DFT results

DFT-PBE predicts that Fe₅SiB₂ in I4/mcm has a mass per unit volume of 7.00 g/cc, an energy above the lowest-energy combination of other phases of 6 meV atom⁻¹, an E_coh per atom of 5.56 eV/atom and a DOS at the Fermi level of 0.81 per eV per atom.